With r2SCAN+rVV10, we obtain for a neutral Mg-on-Ta antisite in Mg4Ta3MnN8 (R-3m) (32-atom cell) a density of states within about 0.4 eV of the Fermi level of 0.180 states/eV per atom, a spin polarisation near the Fermi level of 40.09 %, a net spin moment of the cell of 7.761 μB and a largest spin moment on one atom of 3.907 μB.

With PET-MAD-S 1.6 (machine-learned potential), we obtain for tetragonal BaIr2Sn2 (P4/nmm) an elastic constant C44 of 34.70 GPa, a Poisson's ratio (Hill average) of 0.343, a longitudinal speed of sound in a polycrystal of 3.563 km/s, a transverse speed of sound in a polycrystal of 1.742 km/s and an elastic Debye temperature of 203.7 K.

Calculations on the (001) surface of Tl2Pd3Se4 (Fmmm) (12.0 Å film) with PET-OMat-S (machine-learned potential) yield a surface energy of 0.04 J/m2.

Calculations on an orthorhombic YFeAl4(0 0 1) slab (Pmma) (slab thickness = 20.0 Å) with DFT-r2SCAN yield a surface energy of 1.47 J/m2.

Calculations on fluorine-site chlorine in trigonal AgTeF6 (P-31c) (1 of 24 replaced) with PBEsol+D3(BJ) yield a density of states within about 0.4 eV of the Fermi level of 0.201 states/eV per atom.

With TM, we obtain for a neutral missing tellurium atom (next to 3 In and 3 Y) in rhombohedral YIn3Te4 (R-3m) (simulation box of 32 atoms) a density of states within about 0.4 eV of the Fermi level of 0.324 states/eV per atom.

Calculations on sulfur-site phosphorus (site 1 of 2) in orthorhombic HgZnS2 (Pna2_1) (1 of 16 replaced) with DFT-r2SCAN yield a substitution energy of 2.10 eV.

Calculations on a tetragonal Pt2Pd3Cu(1 1 0) slab (P4/mmm) (slab thickness = 7.8 Å) with DFT-r2SCAN yield a mean distance to the nearest neighbour of 2.633 Å, a distance between the film's outermost nuclei of 5.918 Å and a shortest distance between two atoms of 2.536 Å.

Calculations on MnGa3 (Fmmm) with HISS yield a calculated band gap of 0.00 eV.

Calculations on a neutral missing aluminum atom in tetragonal NbVAl2 (P4/mmm) (relative to the pure elements, supercell of 32 atoms) with DFT-HSE06 (remark: doubtful: it includes the strain energy of another functional's geometry) yield a formation energy of 3.05 eV.

Calculations on CuNiCo6Al4 (I4/mmm) with DFT-PBEsol yield a density of states within about 0.4 eV of the Fermi level of 0.975 states/eV per atom, a spin polarisation near the Fermi level of -36.96 %, a shear modulus (Hill average) of 105.1 GPa, a Young's modulus (Hill average) of 268.1 GPa, a highest zone-centre vibration of the computed cell of 390.3 cm⁻¹ and a largest spin moment on one atom of 0.703 μB.

Calculations on a neutral missing selenium atom (6-fold site) in rhombohedral Sb3Se4 (R-3m) (simulation box of 49 atoms) with HSE06+D3(BJ) yield a density of states within about 0.4 eV of the Fermi level of 0.205 states/eV per atom.

Calculations on Y2LuScS6 (C2/m) with DFT-HSE06 yield an onset of strong absorption (10 per μm) of 3.468 eV, a reflectance at 589 nm of 22.57 %, a refractive index at 589 nm of 2.810, an extinction coefficient at 589 nm of 0.006, a refractive index at 193 nm of 2.433 and an extinction coefficient at 193 nm of 1.799.

With RS-DDH, we obtain for scandium-site tin (site 2 of 4) in rhombohedral Sr3Sc4O9 (R3) (1 of 8 replaced) a calculated widest gap near the Fermi level of 2.395 eV, a calculated gap between filled and empty levels of 1.259 eV, a net spin moment of the cell of 1 μB and a largest spin moment on one atom of 0.190 μB.

With EAM (force field), we obtain for the (110) surface of FeW3 (Fm-3m) (4.4 Å film) a surface energy of 2.45 J/m2.

Calculations on hexagonal MgYPd (P-62m) with DFT-HSE06 (remark: doubtful: it includes the strain energy of another functional's geometry) yield a formation energy of -0.79 eV/atom.

Calculations on a monoclinic In2MnZr2S6(0 1 0) slab (C2/m) (slab thickness = 10.9 Å) with r2SCAN+rVV10 (remark: not the ground state) yield a largest spin moment on one atom of 4.340 μB.

Calculations on Mg2Zn2CdO5 (Imm2) with DFT-r2SCAN (remark: doubtful) yield a hole mass (harmonic mean over directions) of 0.818 m_e.

Calculations on a neutral missing nitrogen atom in tetragonal LaPdGaN (P4/nmm) (relative to the pure elements, supercell of 32 atoms) with DFT-r2SCAN yield a formation energy of 2.50 eV.

Calculations on Li2MgSnSe3S (Pc) with SevenNet-0 (machine-learned potential) yield a transverse speed of sound in a polycrystal of 1.855 km/s and an elastic Debye temperature of 210.0 K.

With DFT-r2SCAN, we obtain for a trigonal Cd3STe2(11-20) slab (P3m1) (slab thickness = 11.1 Å) an ionization potential of 5.64 eV.

With DFT-r2SCAN, we obtain for Ca2Y2Au3 (R-3m) a volume of 26.2 Å³/atom.

With DFT-HSE06, we obtain for a neutral Zn-on-Hg antisite (next to 3 Se and 1 Te) in HgZnSeTe (R3m) (32-atom cell) a calculated widest gap near the Fermi level of 0.693 eV and a calculated gap between filled and empty levels of 0.693 eV.

Calculations on lanthanum-site strontium in tetragonal MgLaRhGe2 (I-4m2) (1 of 5 replaced) with OFR2 yield a density of states within about 0.4 eV of the Fermi level of 0.546 states/eV per atom.